Calculated properties

Crystal  Space group  Case  Method  Remark  Result  observed
monoclinic LiH2N  C2  O_{N} defect, 1/8 substitution  PBEsol  -  lattice constant a 7.012 Å; cell parameter along the b axis 10.24 Å; lattice parameter c 5.175 Å; average distance from the impurity site to the 2 nearest atoms 1.016 Å; volume change per atom 6.498 %  -
orthorhombic Cs3KAg4O4  Imm2  -  MACE-MPA-0 (machine-learned potential)  -  polycrystalline shear modulus in the Voigt-Reuss-Hill approximation 9.15 GPa; Young's modulus (Voigt–Reuss–Hill average) 24.33 GPa; largest normal-mode wavenumber at the simulation cell's Brillouin-zone center 475.1 cm^-1; mixing energy relative to CsAgO and KAgO in the I4/mmm structure 11.69 meV/atom  -
trigonal MoSTe  P3m1  N_{S} defect (site 4 of 4), 25% N substitution  rVV10  -  lattice constant a 3.360 Å; lattice parameter c 26.02 Å; average distance from the impurity site to the 3 nearest atoms 2.126 Å; volume change per atom -4.696 %  -
GaAl3PSbAs2  Amm2  -  PBE  -  bulk modulus K 64 GPa  -
MgZnO2  R-3m  (10-10) surface, 5.2 Å film  PBE+D3(BJ)  -  valence band maximum below the vacuum level 3.92 eV  -
AlIn5P3As3  Cm  -  PET-OMAD-S (machine-learned potential)  -  cell volume per atom 25.8 Å³/atom  -
Sb4Se3Te3  Pmn21  sheet, 1 layer  PBE+D3(BJ)  -  cleaving energy 0.60 J m-2  -
(10-10)-oriented rhombohedral RhCo surface  R-3m  film 4.6 angstroms in thickness  PBE  -  specific surface energy 2.15 J m-2  -
Ti3Sb  Pm-3n  Bi substituting for Sb, 1 in 8  PBEsol  doubtful: it includes the strain energy of another functional's geometry  ΔE_sub 1.04 eV  -
(10-10)-oriented wurtzite ZnS surface  P63mc  film 13.3 angstroms in thickness  PBE  -  E_vac − E_CBM 3.82 eV  ZnS (cubic, F-43m): electron affinity 3.9 eV (298 K)
CaPd2As2  I4/mmm  (100) surface, 4.3 Å film  r2SCAN  -  specific surface energy 0.80 J m-2  -
(010)-oriented orthorhombic In3PAs2 surface  Imm2  film 19.0 angstroms in thickness  LDA  -  specific surface energy 0.65 J m-2  -
trigonal PdAuSn2  P-3m1  -  PBEsol  -  cell volume per atom 20.9 Å³/atom  -
monoclinic Ga3Se2S  Cm  2D sheet, number of layers: 1  PBE  -  E_vac − E_CBM 3.80 eV  -
tetragonal InGaTe5  I-4  -  r2SCAN  -  cell volume per atom 34.2 Å³/atom  -
w-BN  P63mc  neutral O interstitial, 36-atom cell, B-rich  PBE  doubtful: it includes the strain energy of another functional's geometry  ΔE_f 7.00 eV  -
orthorhombic SbSBr  Pnma  neutral V_{Br} defect, 24-atom simulation cell  PBE+D3(BJ)  -  computed width of the largest electronic gap close to E_F 0.969 eV; computed HOMO-LUMO gap 0.000 eV  undoped SbSBr (Pnma): band gap 2.2 eV (single crystal, photoconductivity spectrum)
(101)-oriented tetragonal CoNiSi4 surface  P4/mmm  film 12.3 angstroms in thickness  LDA  -  mean density of states in a window of roughly ±0.2 eV centred on E_F 0.257 states/eV per atom  -
monoclinic ZrMoSe2Te2  Pm  neutral V_{Mo} defect, 24-atom supercell, referenced to the pure elements  LDA  -  ΔE_f 3.40 eV  -
tetragonal CdTeMoO6  P-421m  -  PBE+D3(BJ)  -  heat of formation -1.57 eV atom⁻¹  -
Ta4VC5  Immm  (010) surface, 8.8 Å film  PET-OMat-S (machine-learned potential)  -  specific surface energy 1.13 J m-2  -
(110)-oriented cubic MgAg surface  Pm-3m  film 6.9 angstroms in thickness  revPBE  -  specific surface energy 0.84 J m-2  -
orthorhombic TiW  Cmmm  -  rev-vdW-DF2  doubtful: it includes the strain energy of another functional's geometry  heat of formation -0.01 eV atom⁻¹  -
(010)-oriented monoclinic MgBe3O4 surface  Cm  film 5.7 angstroms in thickness  PBE0@PBE  -  E_vac − E_CBM 1.34 eV  -
SnGeF4  C2221  -  PBEsol  -  ρ_calc 4.449 g/cm³; mean NN distance 2.015 Å; lattice constant a 6.916 Å; cell parameter along the b axis 7.170 Å; lattice parameter c 8.051 Å; average bond length from Sn to its 4 closest atoms 2.246 Å  -
monoclinic WGeSi  Cm  Sb_{Ge} defect (site 3 of 5), 6.67% Sb substitution  r2SCAN+rVV10  -  mean density of states in a window of roughly ±0.4 eV centred on E_F 0.163 states/eV per atom  -
(100)-oriented monoclinic Ir2B3 surface  C2/m  film 5.2 angstroms in thickness  PBE  -  mean density of states in a window of roughly ±0.2 eV centred on E_F 0.302 states/eV per atom  -
PtCuSn2  -  (10-10) film, about 11 Å thick  PBE  -  mean density of states in a window of roughly ±0.2 eV centred on E_F 0.464 states/eV per atom  -
monoclinic Na4SiGeO6  Cm  -  PBE  -  heat of formation -2.05 eV atom⁻¹  -
rhombohedral In2Ga2P3As  R3m  neutral In_{As} defect, 32-atom simulation cell  WC  -  largest atomic spin magnetic moment 0.000 μB  -
orthorhombic CdAl2S2O2  Imma  -  r2SCAN  -  ρ_calc 4.362 g/cm³; mean NN distance 2.139 Å; lattice constant a 6.441 Å; cell parameter along the b axis 6.811 Å; lattice parameter c 9.112 Å; average bond length from O to its 4 closest atoms 2.094 Å  -
In5AlN4As2  Cm  Sn substituting for In (next to 4 N), 1 in 15  AM05  -  computed HOMO-LUMO gap 0.000 eV  -